## Re3As7 in Im-3m
PBE results
enthalpy of formation: -0.06 eV/atom
lab value: formation enthalpy = -22.8 kcal/mol (298 K)

## CHfN3Zr3 in No. 221
r²SCAN results
bulk modulus K: 261 GPa

## CaPd3Si2 in No. 74
r²SCAN results
net magnetic moment μ: 0.00 μB/atom

## Ac2I2Sn in No. 166
rev-vdW-DF2 results
enthalpy of formation: -1.21 eV/atom

## BeLiN in No. 14
r²SCAN results
theoretical density: 2.10 g/cm^3
energy above the convex hull of competing phases: 46 meV per atom
atomisation energy per atom: 4.34 eV/atom

## perovskite EuH3Li
r²SCAN results
theoretical density: 5.22 g/cm^3
atomisation energy per atom: 2.76 eV/atom
DOS at E_F: 0.04 per eV per atom

## AlC2NaO6 in No. 163
r²SCAN results
average volume per atom: 9.8 Å^3/atom

## Cu3F4H2O2 in No. 14
r²SCAN results
enthalpy of formation: -1.44 eV/atom